DFT results

| Compound | Symmetry | Theory | Result |
|---|---|---|---|
| Ba2DyReO6 | Fm-3m | DFT-r2SCAN | imaginary part of the interband dielectric function at 3 eV 0.11; imaginary part of the interband dielectric function at 5 eV 4.9 |
| Zr5SbP2 | I4/mcm | DFT-r2SCAN | imaginary part of the interband dielectric function at 3 eV 11; imaginary part of the interband dielectric function at 5 eV 11 |
| AuPt8Sr3 | R3m | DFT-r2SCAN | imaginary part of the interband dielectric function at 0.5 eV 50; imaginary part of the interband dielectric function at 0.75 eV 42; imaginary part of the interband dielectric function at 1 eV 31; imaginary part of the interband dielectric function at 1.25 eV 25; imaginary part of the interband dielectric function at 1.5 eV 33; imaginary part of the interband dielectric function at 2 eV 19 |
| Sc2TiAl | P4/mmm | DFT-r2SCAN | imaginary part of the interband dielectric function at 3 eV 12; imaginary part of the interband dielectric function at 5 eV 5.6 |
| ScVCo | Imma | DFT-r2SCAN | imaginary part of the interband dielectric function at 3 eV 18; imaginary part of the interband dielectric function at 5 eV 8.1 |
| Sr2PdAu3Al4 | P-4m2 | DFT-r2SCAN | imaginary part of the interband dielectric function at 3 eV 6.2; imaginary part of the interband dielectric function at 5 eV 5.2 |
| Ti5TaIr6 | Immm | DFT-r2SCAN | imaginary part of the interband dielectric function at 0.5 eV 42; imaginary part of the interband dielectric function at 0.75 eV 25; imaginary part of the interband dielectric function at 1 eV 34; imaginary part of the interband dielectric function at 1.25 eV 28; imaginary part of the interband dielectric function at 1.5 eV 28; imaginary part of the interband dielectric function at 2 eV 32 |
| Sc5Se7 | C2/m | DFT-r2SCAN | imaginary part of the interband dielectric function at 3 eV 10; imaginary part of the interband dielectric function at 5 eV 8.2 |